First-principles data

WC gives CaSnSr(110) surface in F-43m (film thickness 13.6 Å) (remark: doubtful: it includes the strain energy of another functional's geometry) an E_surf of 0.6 J/m2.
r²SCAN predicts that Bi substituting for As in Pd7ZnAs2Te2 in I4/mmm (1 in 4) has a cell length a of 3.944 angstrom, a c of 29.70 angstrom, an average nearest-neighbor distance at the 5-coordinate dopant site of 2.679 angstrom and a ΔV/V (per-atom volumes) of 2.098 %.